Computed values

amorphous InGaZnO4, Zn atom (with a share of the trapped electrons; neighbours O at 2.02, 2.04 and 2.13 Å; nearest metal In at 2.61 Å; 1.7 Å from the defect) at an O vacancy holding one H (charge -1; as H on metal; the missing O was bonded to 3 In and 1 Zn; nearest metals Zn at 1.7 Å, In at 2.0 Å, In at 2.3 Å, In at 2.3 Å and Zn at 3.0 Å) | r²SCAN (remark: such values missed their lab check; a learned potential made the glass; it may ionize in a larger cell; metals trap two of the electrons, and in HSE06 such forms are almost never as stable as charge +1; the sign means little, as η is near 1) | ⁶⁷Zn quadrupole coupling C_Q (eQV_zz/h): 18.2 MHz | η (EFG): 0.99
amorphous In-Zn oxide (In:Zn = 1:2), Zn atom (bonded to 5 O; 3.64 Å from the defect) at an O vacancy holding one H (charge -1; as H on metal; the missing O was bonded to 2 In and 2 Zn; nearest metals Zn at 1.9 Å, Zn at 2.0 Å, In at 2.2 Å, In at 2.4 Å and Zn at 3.3 Å) | HSE06 on r²SCAN geometries (remark: such values missed their lab check; a learned potential made the glass; it may ionize in a larger cell; metals trap two of the electrons, and in HSE06 such forms are almost never as stable as charge +1) | ⁶⁷Zn quadrupole coupling C_Q (eQV_zz/h): -24.1 MHz
amorphous 1:1:2 indium-gallium-zinc oxide, Zn atom (bonded to 4 O; 2.80 Å from the defect) at an O vacancy holding two H (charge +2; as one H on metal and a hydroxyl; the missing O was bonded to 1 In, 1 Ga and 2 Zn; nearest metals In at 2.0 Å, Zn at 2.2 Å, Zn at 2.4 Å, Ga at 2.6 Å and Zn at 3.5 Å) | r²SCAN (remark: such values missed their lab check; a learned potential made the glass; includes a lasting rearrangement of the glass) | ⁶⁷Zn quadrupole coupling C_Q (eQV_zz/h): 10.0 MHz | η (EFG): 0.40